First-principles data

| formula | system | functional | remark | result |
|---|---|---|---|---|
| NH2/NH-terminated amorphous Si3N4 (4.3 NH2/nm², 4.3 NH/nm²) | RuO4 adsorbed on a full inhibitor layer of butanal (bound by butanal → C4H8O*; 0.9 per nm²), 1.16 nm² cell, gas at 10 Pa | transition-state theory on rev-vdW-DF2//r²SCAN+rVV10 | not checked against measurements; one patch of a glass that a learned potential made; the slab has a lower form; with estimated vibrations | log10 θeq of the intact molecule at 250 °C, neglecting reactions -6.3 |
| clean (100) surface of TiN | (1-ethyl-1,4-cyclohexadiene)(ethylbenzene)ruthenium adsorbed on a full inhibitor layer of ethanol (bound by EtOH → C2H5O* + ½ H2; 6.7 per nm²), 1.78 nm² cell, gas at 10 Pa | transition-state theory on r²SCAN+rVV10 | not checked against measurements; its electronic state is in doubt; with estimated vibrations | log10 θeq of the intact molecule at 250 °C, neglecting reactions -10.0 |
| clean ruthenium (0001) surface | bis(ethylcyclopentadienyl)ruthenium adsorbed on a full inhibitor layer of diethyl sulfide (bound by Et2S → C2H5S* + C2H5*; 2.5 per nm²), less one molecule per cell,, 1.57 nm² cell, gas at 10 Pa | transition-state theory on optB88-vdW//r²SCAN+rVV10 | not checked against measurements; the inhibitors move aside, over an unknown barrier; with estimated vibrations | log10 θeq of the intact molecule at 250 °C, neglecting reactions -3.6 |
| clean tungsten (110) surface | HfCl4 adsorbed on a full inhibitor layer of 1,3-dimethylimidazol-2-ylidene (bound by IMe → C5H7N2* + ½ H2; 3.4 per nm²), less one molecule per cell,, 1.48 nm² cell, gas at 10 Pa | transition-state theory on rev-vdW-DF2//r²SCAN+rVV10 | not checked against measurements; a better pose may have been missed; with estimated vibrations | log10 θeq of the intact molecule at 250 °C, neglecting reactions -7.9 |
| a-Al2O3 with an OH site density of 7.2 sites/nm² | MoO2Br2 adsorbed on a full inhibitor layer of acetic acid (bound by AcOH + OH* → C2H3O2* + H2O; 5.4 per nm²), 1.11 nm² cell, gas at 10 Pa | transition-state theory on rev-vdW-DF2//r²SCAN+rVV10 | not checked against measurements; one patch of a glass that a learned potential made; the reference layer relaxed to a lower form; the slab has a lower form; with estimated vibrations | log10 θeq of the intact molecule at 400 °C, neglecting reactions -8.2 |
| clean molybdenum (110) surface | Mo(CO)6 adsorbed on a full inhibitor layer of ethanethiol (bound by EtSH → C2H5S* + ½ H2; 5.9 per nm²), 1.54 nm² cell, gas at 10 Pa | transition-state theory on optB88-vdW//r²SCAN+rVV10 | not checked against measurements; with estimated vibrations | log10 θeq of the intact molecule at 250 °C, neglecting reactions -7.9 |
| hydroxylated monoclinic ZrO2(-111), with 4.5 bridging OH per nm² | bis(cyclopentadienyl)dihydridomolybdenum adsorbed, 1.33 nm² cell, gas at 10 Pa | transition-state theory on HSE06-D3(BJ)//r²SCAN+rVV10 | not checked against measurements; includes a rearrangement of the surface | log10 θeq of the intact molecule at 250 °C, neglecting reactions -2.5 |
| a-SiO2 with an OH site density of 4.1 sites/nm² | MoO2Cl2 adsorbed on a full inhibitor layer of 1,3-diisopropylimidazol-2-ylidene (bound by IiPr + H* → C9H17N2*; 0.7 per nm²), 1.45 nm² cell, gas at 10 Pa | transition-state theory on r²SCAN+rVV10 | not checked against measurements; one patch of a glass that a learned potential made; the slab has a lower form; with estimated vibrations | log10 θeq of the intact molecule at 400 °C, neglecting reactions -1.9 |
| bare Co(0001) | H2O adsorbed on a full inhibitor layer of aniline (bound by aniline → C6H6N* + ½ H2; 2.0 per nm²), 1.47 nm² cell, gas at 10 Pa | transition-state theory on r²SCAN+rVV10 | this method missed its lab check on layers' densities and losses; includes a rearrangement of the surface | log10 θeq of the intact molecule at 250 °C, neglecting reactions -4.0 |
| buckled-dimer p(2×2) phase of the clean Si0.5Ge0.5 (100) face | SiCl4 adsorbed, 1.22 nm² cell, gas at 10 Pa | transition-state theory on HSE06-D3(BJ)//r²SCAN+rVV10 | not checked against measurements; one random arrangement of the alloy | log10 θeq of the intact molecule at 250 °C, neglecting reactions -6.1 |
| clean copper (111) surface | tricarbonyl(trimethylenemethane)ruthenium adsorbed on a full inhibitor layer of iodoethane (bound by EtI → C2H5* + I*; 2.7 per nm²), less one molecule per cell,, 1.48 nm² cell, gas at 10 Pa | transition-state theory on optB88-vdW//r²SCAN+rVV10 | not checked against measurements; with estimated vibrations | log10 θeq of the intact molecule at 250 °C, neglecting reactions -6.4 |
| aminated monoclinic HfO2(001), with 3.8 bridging NH2 and 3.8 bridging OH per nm² | butanethiol adsorbed, 1.06 nm² cell, gas at 10 Pa | transition-state theory on optB88-vdW//r²SCAN+rVV10 | not checked against measurements; the slab has a lower form | log10 θeq of the intact molecule at 250 °C, neglecting reactions -6.0 |